Computed values

Crystal & Space group & Theory & Remark & ΔE_mix vs. C2/c PtI2Br and C2/c PtBrCl2 [meV per atom] \\
\hline
ordered PtI1.5BrCl0.5 & P1 & mBEEF & doubtful: it includes the strain energy of another functional's geometry & -11.63 \\